Computed values

- C-type Y<sub>2</sub>O<sub>3</sub>, Hf<sub>Y</sub>–N<sub>O</sub>, charge +1, spin 1/2, on the Y site with 6 O at a mean 2.28 Å, about C1 symmetry, nucleus: Y with 5 O at 2.24 to 2.33 Å and 1 N at 2.40 Å, 2.4 Å from the atom with the most spin: DD-PBE0 on HSE06 geometries (remark: the isotropic part lacks core polarization) isotropic ⁸⁹Y hyperfine coupling a 5.80 MHz, axial ⁸⁹Y hyperfine coupling b (A∥ = a + 2b) -0.34 MHz